Task: estimate the r²SCAN+U result for AgCrF4 [Cmmm].
Answer: electron mass (along a) 0.88 m_e, electron mass (along c) 1.6 m_e and electron mass (along b) 1.6 m_e